Computed values

HSE06 hybrid DFT run on BaSr2Cu(11-20) (R-3m), 4.3 Å film finished: calculated E_gap = 0.0 eV
HISS+SOC run on BeCdHgTe3 (Cm) finished: calculated minimum direct band gap = 1.571 eV
GGA-PBEsol run on ordered PbSn2S0.5Se2.5 (P1), I(Se) (site 3 of 5), 1 in 10 finished: lattice parameter along the a axis = 4.262 Å, unit-cell parameter b = 7.413 Å, lattice parameter c = 11.21 Å, ⟨d⟩ from the doped site to its 6 NNs = 3.226 Å, per-atom volume change ΔV/V0 = 2.939 %
r²SCAN+rVV10 run on ordered In0.5Ga0.5Se0.75Te0.25 (P3m1), V(Te)^0 (site 1 of 2), 48-atom cell, from the pure elements finished: E_f = 2.6 eV
PET-OMAD-S (machine-learned potential) run on Pt2AuPd5 (I4/mmm) finished: GH = 47.41 GPa, Young's modulus E in the Hill approximation = 132.1 GPa, elastic stiffness coefficient c11 = 278.4 GPa, elastic stiffness coefficient c12 = 149.9 GPa, elastic stiffness coefficient c13 = 189.3 GPa, elastic stiffness coefficient c33 = 240.4 GPa
EAM (force field) run on FeCo2Pt5Ni2 (P4/mmm) finished: elastic stiffness coefficient c44 = 91.13 GPa, Poisson's ratio (Voigt–Reuss–Hill average) = 0.375, longitudinal acoustic velocity (polycrystalline average) = 4.281 km/s, transverse elastic wave velocity in the polycrystal = 1.914 km/s, θD from the mean sound velocity = 275.1 K
PET-OMat-S (machine-learned potential) run on Y2AgGa9 (P4/mmm), neutral Y vacancy, 24-atom cell, from the pure elements finished: E_f = 2.5 eV
mBEEF run on Sc3GaCN (P-3m1), W(Sc) (next to 3 C), 1 in 18 finished: DOS within ~0.4 eV of EF = 0.350 states/eV per atom